First-principles data

| Formula | Symmetry | Case | Theory | Remark | Result |
|---|---|---|---|---|---|
| In2SnTm | P4/mmm | - | DFT-r2SCAN | 4f moments left out | net magnetic moment 0.0 μB per atom |
| Co2Ir | Cm | magnesium dissolved at low concentration | DFT-r2SCAN | - | heat of solution of Mg -0.08 eV; heat of solution of Mg at saturation 1.16 eV; change of volume by one atom of Mg 4.5 Å³ |
| Er2I2Si | R-3m | - | HSE06+D3 | - | volume 30 Å³ per atom |
| BiCsO2 | C2/c | - | DFT-r2SCAN | - | density 6.32 g/cm³; energy above competing phases -16 meV/atom; cohesive energy 3.62 eV/atom |
| β-GeTa3 | - | O(i) defect | DFT-r2SCAN | - | binding energy of one added O atom 2.91 eV; volume that one added O atom takes up 8.6 Å³; change of the cell's net moment with one O atom added 0.00 μB |
| AcSe3Sn | P21/c | - | r2SCAN+rVV10 | - | volume 30 Å³ per atom |
| Co4Ga3Ge | R3 | - | DFT-r2SCAN | - | spin polarisation of the current, negative for the minority spin 47 %; lowest plasma frequency of any direction 2.31 eV; highest plasma frequency of any direction 2.33 eV; resistivity times mean free path 21.0 10⁻¹⁶ Ω m²; resistivity times mean free path, along the best axis 20.1 10⁻¹⁶ Ω m²; resistivity times mean free path, along the worst axis 21.5 10⁻¹⁶ Ω m² |
| Ho4Sb3 | I-43d | - | DFT-r2SCAN | - | density 8.99 g/cm³; energy above competing phases 45 meV/atom; states at Fermi level 0.92 per eV per atom |
| GeV7 | Pm-3 | - | DFT-PBEsol | - | density 6.84 g/cm³; energy above competing phases -12 meV/atom; states at Fermi level 0.97 per eV per atom |
| Hf5N2Zr2 | C2/m | - | DFT-PBEsol | - | net magnetic moment 0.0 μB per atom |
| Bi2SrTe4 | R-3m | - | DFT-HSE06 | - | calculated band gap 1.3 eV |
| Al20Cr2Pr | Fd-3m | - | DFT-r2SCAN | - | shear modulus 58 GPa; Young's modulus 144 GPa |
| CeTiGe | I4/mmm | (001) surface | DFT-r2SCAN | - | work function 2.2 eV |
| Ca3SnSe4 | Pm-3m | start: r²SCAN | GW (G0W0 from r2SCAN) | - | calculated band gap 0.5 eV |
| CSi3 | P-4m2 | - | DFT-r2SCAN | - | share of the equilibrium shape on {001} 0.0 % |
| AcCu2Zn9 | I41/amd | (210) surface | DFT-r2SCAN | - | work function 3.7 eV |
| In3N2Sr7 | Cmmm | - | r2SCAN+rVV10 | - | net magnetic moment 0.0 μB per atom |
| Bi2Se4Sn | R-3m | - | DFT-r2SCAN | - | bulk modulus 26 GPa |
| Ag2GeHgSe4 | I-4 | - | r2SCAN+rVV10 | - | net magnetic moment 0.0 μB per atom |
| O12Tm4Zr3 | P-1 | - | a search for hops corrected in HSE06 (with a learned potential, which alone relaxed some or all structures) | here with no correction for the supercell's size | migration barrier for O by vacancies along the easiest path, by HSE06 0.82 eV |
| HfSbZr | I4/mmm | - | DFT-r2SCAN | - | net magnetic moment 0.0 μB per atom |
| CrW3 | Fm-3m | (221) face | DFT-r2SCAN | - | work function 4.3 eV |
| Bi3ScSe6 | P21/m | - | G0W0 from r2SCAN (with r2SCAN's spin-orbit coupling added) | - | calculated least direct gap by G0W0 with spin-orbit coupling 0.89 eV; calculated excess of the least direct gap over the band gap by G0W0 with spin-orbit coupling 0.21 eV |
| Bi7PdSb24S48 | P1 | - | DFT-HSE06 | - | calculated band gap 1.2 eV |
| AsCdLaO | P4/nmm | - | r2SCAN+rVV10 | - | net magnetic moment 0.0 μB per atom |
| Sr6CaSn(BO3)6 | R-3 | interstitial Br | the study of a defect (r2SCAN, against HSE06's band edges, with one trapped carrier's self-interaction removed) | - | defect's formation energy in mid-gap, under the growth that favours it 3.52 eV; interstitial's formation energy in mid-gap, from its element 2.44 eV |
| CsTe3TmZn | Cmcm | (011) face | r2SCAN+rVV10 | - | surface energy 0.4 J/m² |
| AlN3Zr4 | P63/mmc | (10-10) face | RPBE | - | adsorption energy of H by RPBE -0.73 eV |
| Ir6O36SbY17 | P1 | - | r2SCANh | - | calculated band gap 3.3 eV |
| strontium thioaluminate | Fddd | La(Sr) defect | the study of a defect in HSE06 (with r2SCAN's lattice and size correction) | - | defect's donor level by HSE06, below the conduction-band bottom 1.02 eV; defect's acceptor level by HSE06, above the valence-band top 4.70 eV; defect's deepest level by HSE06, from the nearer band edge 1.02 eV |
| AsCuGeSe | Pmn21 | - | DFT-HSE06 | - | calculated band gap 0.0 eV |
| Ti6ZnSn | P-6m2 | (10-10) surface | DFT-PBEsol | - | surface energy 1.9 J/m² |